1. BaVO$_2$H [Pmmm], fluorine substituting for oxygen (F$_{O}$), 1 in every 12 substituted: HSEsol net spin moment of the cell 13 μB, largest spin moment on one atom 1.679 μB